Relaxed structures from a DFT study of P on Si's site next to a vacancy of Si in ZrSiO4 (I41/amd)

They can include metastable forms, forms that only their symmetry keeps from distorting, and reference structures, such as a clean host or a free molecule. Many lattices were held, and may come from another functional. Learned potentials proposed many of the starting structures, and made any amorphous part.

A supercell with the defect (64 O, 1 P, 14 Si and 16 Zr atoms, net moment 1 μB), relaxed in r2SCAN:
95
Lattice="6.6228 6.6228 5.988 -6.6228 -6.6228 5.988 6.6228 -6.6228 -5.988" pbc="T T T"
O 6.621 -6.234 -4.781
Si 6.621 -5.004 -3.732
O 5.4 -5.019 -2.648
O 7.842 -5.018 -2.648
Zr 3.336 -4.957 -2.251
O 3.281 -9.48 -1.869
O 3.275 -7.073 -1.868
O 3.329 -2.878 -1.799
O 9.914 -2.878 -1.8
O 6.62 -2.875 -1.228
Si 3.305 -8.278 -0.768
Zr 6.621 -4.977 -0.755
Si 3.323 -1.655 -0.735
Si 9.92 -1.655 -0.736
O 2.12 -4.956 -0.363
O 4.539 -4.982 -0.323
O 2.136 -8.278 0.333
O 4.551 -8.283 0.279
O 2.092 -1.659 0.327
O 11.15 -1.658 0.327
O 4.508 -1.648 0.398
O 8.734 -1.648 0.396
Zr -0.002 -8.284 0.474
Zr 6.621 -1.697 0.62
Si 3.311 -4.964 0.74
Zr -0.002 -1.653 0.666
O 6.621 -3.749 1.131
O 6.62 -6.173 1.167
O -0.002 -3.704 1.207
O 6.621 0.469 1.216
O -0.002 -10.385 1.256
O -0.002 -6.164 1.255
O 3.302 -6.173 1.823
O 3.313 -3.732 1.803
O 3.316 0.422 1.819
O 9.924 0.423 1.819
Zr 3.278 -8.273 2.233
Si 6.621 -4.946 2.246
P 6.621 1.636 2.237
Si -0.002 -4.927 2.267
Zr 3.192 -1.66 2.252
Zr 10.049 -1.66 2.252
O -1.258 -8.266 2.671
O 1.255 -8.267 2.672
O -1.213 -1.666 2.678
O 1.208 -1.666 2.678
O 5.967 -1.666 2.688
O 7.28 -1.666 2.686
O 5.427 1.636 3.197
O 7.814 1.635 3.197
O 5.383 -4.953 3.282
O 7.859 -4.954 3.282
O -1.224 -4.917 3.345
O 1.22 -4.917 3.346
Si -0.002 -8.271 3.665
Zr -3.335 -4.978 3.746
Zr 3.331 -4.977 3.746
Zr 3.283 1.666 3.736
Si -0.003 -1.665 3.763
O 3.337 -2.857 4.119
O 3.344 -0.45 4.12
O -3.293 -7.058 4.188
O 3.289 -7.057 4.188
O -0.002 -7.064 4.792
O -0.002 -2.875 4.843
O -0.003 -0.44 4.815
O 6.621 3.728 4.783
O 6.621 -2.964 4.926
O 6.619 -0.326 4.921
Zr -0.002 -4.961 5.202
Si 3.313 -1.655 5.22
Zr 6.621 -4.84 5.274
Zr 6.621 1.531 5.321
O 4.499 1.667 5.625
O -4.5 -4.975 5.657
O -2.066 -4.955 5.688
O 2.062 -4.954 5.687
O 4.496 -4.974 5.657
O 2.08 1.641 5.665
O 2.067 -1.659 6.266
O 4.482 -1.655 6.321
Si -3.302 -4.97 6.739
Si 3.297 -4.969 6.739
Si 3.308 1.66 6.728
Zr -0.002 -1.614 6.762
O -0.001 -3.796 7.236
O -3.314 -3.762 7.827
O 3.309 -3.762 7.827
O 3.317 0.451 7.811
O 3.306 2.891 7.791
Zr 3.341 -1.65 8.221
O -1.223 -1.654 8.638
O 1.22 -1.654 8.638
Si -0.002 -1.663 9.723
O -0.002 -0.447 10.788

A supercell with the defect (64 O, 1 P, 14 Si and 16 Zr atoms, net moment 1 μB), relaxed in HSE06:
95
Lattice="6.6228 6.6228 5.988 -6.6228 -6.6228 5.988 6.6228 -6.6228 -5.988" pbc="T T T"
O 6.621 -6.238 -4.78
Si 6.621 -5.012 -3.726
O 5.403 -5.022 -2.638
O 7.838 -5.022 -2.638
Zr 3.339 -4.957 -2.251
O 3.286 -9.476 -1.873
O 3.283 -7.077 -1.873
O 3.329 -2.876 -1.804
O 9.914 -2.876 -1.804
O 6.62 -2.871 -1.225
Si 3.308 -8.277 -0.768
Zr 6.62 -4.978 -0.752
Si 3.323 -1.656 -0.736
Si 9.92 -1.656 -0.736
O 2.124 -4.958 -0.367
O 4.536 -4.979 -0.325
O 2.14 -8.277 0.335
O 4.549 -8.281 0.285
O 2.092 -1.66 0.329
O 11.15 -1.659 0.33
O 4.504 -1.649 0.4
O 8.739 -1.649 0.399
Zr -0.002 -8.285 0.475
Zr 6.622 -1.698 0.61
Si 3.31 -4.962 0.741
Zr -0.002 -1.654 0.661
O 6.62 -3.752 1.124
O 6.621 -6.17 1.166
O -0.002 -3.704 1.207
O 6.621 0.474 1.207
O -0.002 -10.397 1.258
O -0.002 -6.154 1.259
O 3.303 -6.168 1.829
O 3.308 -3.734 1.808
O 3.309 0.424 1.823
O 9.932 0.425 1.823
Zr 3.276 -8.272 2.231
Si 6.621 -4.943 2.247
P 6.621 1.635 2.235
Si -0.002 -4.921 2.274
Zr 3.175 -1.661 2.25
Zr 10.066 -1.661 2.25
O -1.257 -8.267 2.67
O 1.254 -8.267 2.671
O -1.208 -1.667 2.679
O 1.203 -1.667 2.679
O 5.977 -1.665 2.668
O 7.269 -1.665 2.666
O 5.429 1.63 3.196
O 7.813 1.631 3.196
O 5.385 -4.948 3.286
O 7.856 -4.947 3.286
O -1.221 -4.914 3.355
O 1.217 -4.914 3.355
Si -0.002 -8.271 3.664
Zr -3.339 -4.978 3.748
Zr 3.335 -4.978 3.748
Zr 3.28 1.666 3.737
Si -0.003 -1.665 3.768
O 3.332 -2.854 4.115
O 3.335 -0.454 4.115
O -3.295 -7.061 4.184
O 3.292 -7.061 4.184
O -0.002 -7.067 4.794
O -0.002 -0.442 4.822
O 6.621 3.732 4.788
O 6.62 -2.968 4.947
O -0.002 -2.871 4.851
O 6.622 -0.322 4.944
Zr -0.002 -4.958 5.202
Si 3.31 -1.655 5.219
Zr 6.621 -4.836 5.281
Zr 6.621 1.526 5.331
O 4.495 1.665 5.621
O -4.496 -4.973 5.653
O -2.069 -4.957 5.686
O 2.065 -4.957 5.685
O 4.492 -4.973 5.653
O 2.082 1.644 5.663
O 2.07 -1.658 6.273
O 4.478 -1.653 6.322
Si -3.302 -4.97 6.741
Si 3.297 -4.97 6.741
Si 3.308 1.661 6.729
Zr -0.002 -1.609 6.765
O -0.002 -3.798 7.234
O -3.316 -3.765 7.832
O 3.312 -3.765 7.832
O 3.316 0.455 7.817
O 3.311 2.889 7.796
Zr 3.343 -1.649 8.219
O -1.22 -1.653 8.634
O 1.217 -1.653 8.634
Si -0.002 -1.663 9.723
O -0.002 -0.452 10.794

A supercell with the defect (64 O, 1 P, 14 Si and 16 Zr atoms, net moment 1 μB), relaxed in PBEsol:
95
Lattice="6.6228 6.6228 5.988 -6.6228 -6.6228 5.988 6.6228 -6.6228 -5.988" pbc="T T T"
O 6.621 -6.235 -4.795
Si 6.621 -5.003 -3.734
O 5.397 -5.018 -2.638
O 7.844 -5.018 -2.638
Zr 3.336 -4.957 -2.252
O 3.285 -9.481 -1.879
O 3.279 -7.071 -1.878
O 3.33 -2.881 -1.81
O 9.913 -2.881 -1.811
O 6.62 -2.878 -1.218
Si 3.307 -8.277 -0.766
Zr 6.621 -4.975 -0.756
Si 3.324 -1.655 -0.733
Si 9.919 -1.655 -0.734
O 2.117 -4.958 -0.375
O 4.541 -4.981 -0.333
O 2.134 -8.277 0.344
O 4.555 -8.282 0.293
O 2.088 -1.659 0.337
O 11.154 -1.659 0.337
O 4.507 -1.647 0.415
O 8.735 -1.647 0.414
Zr -0.002 -8.283 0.48
Zr 6.621 -1.696 0.622
Si 3.31 -4.964 0.74
Zr -0.002 -1.653 0.667
O 6.621 -3.746 1.121
O -0.002 -10.378 1.244
O -0.001 -6.171 1.244
O 6.621 -6.176 1.156
O -0.002 -3.705 1.194
O 6.621 0.464 1.206
O 3.302 -6.175 1.835
O 3.311 -3.73 1.815
O 3.314 0.421 1.83
O 9.927 0.421 1.83
Zr 3.281 -8.273 2.235
Si 6.621 -4.947 2.247
P 6.621 1.637 2.237
Si -0.002 -4.928 2.267
Zr 3.191 -1.66 2.253
Zr 10.05 -1.66 2.253
O -1.261 -8.267 2.66
O 1.258 -8.267 2.661
O -1.213 -1.666 2.663
O 1.208 -1.666 2.664
O 5.968 -1.67 2.68
O 7.281 -1.67 2.678
O 5.422 1.637 3.209
O 7.819 1.637 3.21
O 5.38 -4.954 3.294
O 7.862 -4.953 3.294
O -1.226 -4.917 3.356
O 1.222 -4.918 3.356
Si -0.002 -8.271 3.665
Zr -3.333 -4.977 3.746
Zr 3.329 -4.977 3.746
Zr 3.283 1.665 3.735
Si -0.003 -1.666 3.764
O 3.333 -2.858 4.109
O 3.341 -0.448 4.11
O -3.291 -7.055 4.177
O 3.288 -7.055 4.177
O -0.002 -7.061 4.802
O -0.003 -0.436 4.826
O 6.621 3.724 4.795
O 6.62 -2.957 4.925
O -0.003 -2.877 4.856
O 6.619 -0.331 4.921
Zr -0.002 -4.963 5.204
Si 3.311 -1.654 5.222
Zr 6.62 -4.836 5.27
Zr 6.621 1.528 5.319
O -4.505 -4.972 5.644
O 4.5 -4.971 5.645
O 4.502 1.665 5.613
O -2.065 -4.955 5.676
O 2.06 -4.955 5.676
O 2.077 1.642 5.654
O 2.063 -1.659 6.281
O 4.484 -1.654 6.332
Si -3.304 -4.969 6.739
Si 3.299 -4.968 6.739
Si 3.309 1.659 6.728
Zr -0.002 -1.614 6.764
O -0.001 -3.793 7.222
O -3.315 -3.758 7.837
O 3.309 -3.758 7.838
O 3.317 0.448 7.823
O 3.307 2.893 7.803
Zr 3.338 -1.65 8.223
O -1.226 -1.654 8.629
O 1.222 -1.654 8.629
Si -0.002 -1.662 9.727
O -0.002 -0.441 10.8

A supercell with the defect (64 O, 1 P, 14 Si and 16 Zr atoms, net moment 1 μB), relaxed in RPBE:
95
Lattice="6.6228 6.6228 5.988 -6.6228 -6.6228 5.988 6.6228 -6.6228 -5.988" pbc="T T T"
O 6.621 -6.237 -4.787
Si 6.621 -5.001 -3.737
O 5.393 -5.018 -2.65
O 7.848 -5.018 -2.65
Zr 3.337 -4.956 -2.251
O 3.27 -9.485 -1.871
O 3.262 -7.067 -1.87
O 3.333 -2.884 -1.799
O 9.91 -2.884 -1.8
O 6.62 -2.882 -1.224
Si 3.304 -8.278 -0.767
Zr 6.62 -4.976 -0.757
Si 3.326 -1.655 -0.732
Si 9.917 -1.655 -0.732
O 2.113 -4.953 -0.364
O 4.545 -4.986 -0.326
O 2.129 -8.278 0.338
O 4.558 -8.283 0.279
O 2.087 -1.659 0.331
O 11.154 -1.658 0.331
O 4.514 -1.646 0.409
O 8.728 -1.646 0.407
Zr -0.002 -8.285 0.469
Zr 6.621 -1.698 0.63
Si 3.311 -4.963 0.74
Zr -0.002 -1.654 0.665
O 6.62 -3.744 1.131
O -0.001 -6.181 1.249
O 6.621 -6.181 1.166
O -0.002 -3.703 1.2
O 6.621 0.46 1.21
O -0.002 -10.37 1.251
O 3.301 -6.179 1.825
O 3.321 -3.726 1.807
O 3.323 0.417 1.821
O 9.917 0.417 1.821
Zr 3.278 -8.273 2.235
Si 6.621 -4.949 2.248
P 6.621 1.637 2.237
Si -0.002 -4.932 2.262
Zr 3.201 -1.66 2.255
Zr 10.038 -1.66 2.255
O -1.264 -8.267 2.67
O 1.261 -8.268 2.671
O -1.222 -1.666 2.675
O 1.216 -1.666 2.675
O 5.961 -1.667 2.703
O 7.286 -1.668 2.701
O 5.419 1.637 3.206
O 7.822 1.637 3.207
O 5.377 -4.955 3.286
O 7.864 -4.955 3.286
O -1.231 -4.92 3.342
O 1.227 -4.92 3.342
Si -0.002 -8.272 3.668
Zr -3.336 -4.978 3.746
Zr 3.332 -4.978 3.746
Zr 3.282 1.667 3.736
Si -0.003 -1.666 3.761
O 3.349 -2.862 4.117
O 3.356 -0.444 4.117
O -3.289 -7.051 4.188
O 3.286 -7.051 4.188
O -0.002 -7.059 4.796
O -0.002 -2.881 4.844
O -0.003 -0.433 4.815
O 6.621 3.719 4.786
O 6.62 -2.959 4.907
O 6.621 -0.333 4.902
Zr -0.002 -4.963 5.199
Si 3.315 -1.654 5.221
Zr 6.621 -4.835 5.271
Zr 6.62 1.524 5.316
O 4.505 1.67 5.624
O -4.508 -4.976 5.656
O 4.504 -4.976 5.656
O -2.061 -4.95 5.682
O 2.057 -4.95 5.682
O 2.073 1.637 5.662
O 2.061 -1.659 6.266
O 4.489 -1.654 6.326
Si -3.301 -4.969 6.739
Si 3.297 -4.969 6.739
Si 3.307 1.66 6.728
Zr -0.002 -1.614 6.762
O -0.001 -3.787 7.228
O -3.314 -3.754 7.829
O 3.309 -3.754 7.829
O 3.317 0.444 7.813
O 3.297 2.897 7.794
Zr 3.341 -1.649 8.223
O -1.23 -1.654 8.637
O 1.227 -1.654 8.637
Si -0.002 -1.662 9.726
O -0.002 -0.436 10.79
